DFT results

Q: What does HSE06 give for C8H10Br3NO8Pb (P-1)?
A: The theoretical smallest direct gap is 3.88 eV, the theoretical electronic band gap Eg with SOC included is 3.80 eV and the theoretical Eg^dir (with SOC) is 3.81 eV.

Task: estimate the r²SCAN result for MoCoPt6 (C2/m).
Answer: Mo 4d electron count per atom (filled states) 5.1, occupied Mo 4d band centre relative to EF -3.40 eV, Co 3d electron count per atom (filled states) 7.5, occupied Co 3d band centre relative to EF -2.72 eV, Pt 5d electron count per atom (filled states) 8.9 and occupied Pt 5d band centre relative to EF -3.68 eV

Q: What does r²SCAN give for Ca2Pd6Ge (R-3m)?
A: The elastic shear modulus is 34.1 GPa, the Young's modulus is 93.0 GPa, the Poisson coefficient is 0.37, the ρ is 8.13 g/cm3, the hydrostatic bulk modulus is 116 GPa and the universal anisotropy index (5G_V/GR + KV/KR − 6) is 0.31.

Task: estimate the r²SCAN+rVV10 result for C6H11Cd2Cl5N2O3 (P-1).
Answer: ΔHf -0.67 eV per atom

Q: What does r²SCAN give for CaPt (P63/mmc) (remark: metallic, and in good metals electrons carry most of the heat)?
A: The B/G is 2.35, the compressional wave velocity is 3.73 km s⁻¹, the transverse elastic wave velocity vt is 1.95 km s⁻¹, the Debye-averaged speed of sound is 2.18 km s⁻¹, the characteristic Debye temperature Θ is 224 K and the glass limit of κ_lat is 0.51 W/mK.

Task: estimate the r²SCAN result for wurtzite LiBr (P63mc).
Answer: elastic tensor component C11 30.9 GPa, elastic tensor component C12 17.1 GPa, elastic tensor component C13 15.2 GPa, elastic tensor component C33 32.5 GPa and elastic tensor component C44 6.9 GPa

Q: What does r²SCAN+rVV10 give for rock-salt americium antimonide?
A: The interband part of Im ε(ω) at a photon energy of 3 eV is 5.5 and the interband part of Im ε(ω) at a photon energy of 5 eV is 9.9.

Task: estimate the r²SCAN+rVV10 result for Cs2RbH3 (P-3m1).
Answer: electron effective mass mn* (density of states) 1.1 mₑ, effective density of states in the conduction band at 300 K 2.8e+19 per cm³, energy separation to the next conduction band 0.72 eV, hole effective mass 0.86 mₑ, density of states effective mass of holes 1.3 mₑ and effective DOS Nv (T = 300 K) 3.6e+19 per cm³

Q: What does r²SCAN+rVV10 give for C10H11Cl4CuN3 (P-1)?
A: The atomic volume is 11.6 Å^3/atom.

Q: What does r²SCAN+rVV10 give for TlCaHgBr5 (C2/c)?
A: The atomic volume is 34.1 Å^3/atom.

Q: What does r²SCAN give for La5Ni2Cu (I4/mcm)?
A: The electric field gradient (EFG) Vzz at nickel nuclei is -5.01 ×10²¹ V/m², the asymmetry parameter of the electric field gradient at Ni is 0.12, the modulus of the nickel nuclear quadrupole coupling e²Qq/h is 19.6 MHz, the highest zero-field quadrupole resonance frequency of the Ni nuclei is 9.83 MHz, the electric field gradient (EFG) Vzz at copper nuclei is 0.74 ×10²¹ V/m² and the asymmetry parameter of the electric field gradient at Cu is 0.00.

Q: What does r²SCAN+SOC give for CH8N10 (P-1)?
A: The valence-band spin splitting is 0.00 meV, the VB spin-splitting coefficient α is 0.00 eV Å, the spin splitting of the conduction band is 0.00 meV and the spin-splitting parameter α of the conduction band is 0.00 eV Å.

Task: estimate the r²SCAN result for Fe-57 Mossbauer data on TiTcFeSb (F-43m).
Answer: δ(Fe) relative to α-Fe 0.50 mm/s and Fe quadrupole splitting 0.00 mm/s

Q: What does r²SCAN+U give for SrIn2CrF8 (P-1)?
A: The first-order pressure coefficient of the electronic gap is 69.9 meV/GPa, the theoretical hydrostatic deformation potential of the gap (dE_g/dlnV) is -2.17 eV, the theoretical rate of change of the minimum vertical gap with the natural logarithm of volume is -2.17 eV, the d ln μ/d ln V of the magnetic moment μ is 0.00 and the hydrostatic bulk modulus is 31.0 GPa.

Task: estimate the r²SCAN result for LaNi2Cu (R-3m).
Answer: elastic tensor component C11 174 GPa, elastic tensor component C12 96.0 GPa, elastic tensor component C13 81.5 GPa, elastic tensor component C33 166 GPa, elastic tensor component C44 23.0 GPa and elastic tensor component C14 2.5 GPa

Q: What does r²SCAN give for CaLaRu2Sn2 (P4mm)?
A: The La 5d electron count per atom (filled states) is 2.1, the occupied La 5d band centre relative to EF is -2.28 eV, the La 4f electron count per atom (filled states) is 0.2, the occupied La 4f band centre relative to EF is -1.65 eV, the Ru 4d electron count per atom (filled states) is 7.6 and the occupied Ru 4d band centre relative to EF is -1.98 eV.